* BaMoSbO6 (11-20) [P312], 10.8 Å film: HSE electron affinity χ 4.16 eV
* Cs2CaCdI6, (10-10) film, about 7 Å thick, with Br for the outermost I: GGA-PBEsol electron affinity χ 2.65 eV
* 2H-MoSSe, free-standing 2D crystal, 2 layers: SCAN (remark: doubtful) electron affinity χ 5.26 eV
* CsTlZn2Sb2 (11-20) [P-3m1], 9.0 Å film: HISS electron affinity χ 2.78 eV
* Ag2HfCl6 [P-31m], sheet, 1 layer: HISS+SOC electron affinity χ 3.63 eV
* TiSn3S2Se6, substitutional tellurium impurity at the sulfur site (next to 2 Sn and 1 Ti) in a sheet, 12.5% Te: HSE electron affinity χ 5.64 eV
* Bi2Te3, sheet: HSE electron affinity χ 4.02 eV
* RbLiGeF6 [P312], (11-20) surface, 10.4 Å film: HSE electron affinity χ 2.60 eV